Computed values

GaGeTe₂ (P3m1)
functional: r2SCAN+D4
mean atomic volume: 30.3 Å3/atom

BaNi₂F₆ (P4/mmm)
functional: r2SCAN linear response, Monte Carlo
T_N (linear response): 252 K